- Rb4SSe in P4/mmm, -0.5% biaxial strain in the (001) plane: PET-MAD-S 1.6+D3(BJ) (machine-learned potential) volume per atom 39.7 A^3/atom
- NaIn₃P₂S₂ in P4̄m2, tetragonal: DD-r2SCANH theoretical E_gap 2.18 eV
- Y₄AsP₂Se in P2/m, monoclinic: PBEsol formation energy per atom -1.78 eV per atom
- Co₃NiV₂Si₆ in Fmm2, orthorhombic: PET-OMat-S (machine-learned potential) volume per atom 13.2 A^3/atom
- LaYPd2Ga2 in P-3m1: vdW-DF2 volume per atom 23.4 A^3/atom
- CuBS2 in I-42d: RPA@r2SCAN formation energy per atom -0.56 eV per atom
- BaSrPdAg in F-43m: HSE06 elastic stiffness c44 9.97 GPa, Poisson's ratio from the Hill-averaged bulk and shear moduli 0.316, isotropic aggregate VP 2.783 km s⁻¹, S-wave velocity of the polycrystalline material 1.445 km s⁻¹, Debye temperature (elastic) 154.3 K
- Ir₂CuZn in P4mm, tetragonal, under uniaxial strain of -0.75% in the [100] direction: PBEsol electronic DOS in a window of about ±0.2 eV centered on the Fermi energy 0.692 states/eV per atom, average Fermi velocity 3.668 10⁵ m/s, E_strain 0.566 meV/atom, uniaxial stress (tension positive) -2.150 GPa
- TaW3 in Immm, -1% biaxial strain in the (001) plane: EAM (force field) lowest zone-center optical phonon frequency (negative if imaginary) 117.1 cm⁻¹
- RaAuOF in P4/nmm, tetragonal: r²SCAN mass density 10.33 g/cc, mean NN distance 2.646 Å, lattice parameter a 3.935 Å, cell parameter along the c axis 9.511 Å, average nearest-neighbor distance at the 4-coordinate O site 2.633 Å
- ordered Rb₀.₅Li₀.₅GaS₂ in I4̄, tetragonal, +2% (100) biaxial strain: PET-OMAD-S (machine-learned potential) lowest zone-center optical phonon frequency (negative if imaginary) 50.20 cm⁻¹
- Li2NaTaS4 in P-42m, +4.5% biaxial strain in the (001) plane, other dimensions held: PBEsol0 theoretical lowest direct bandgap 5.061 eV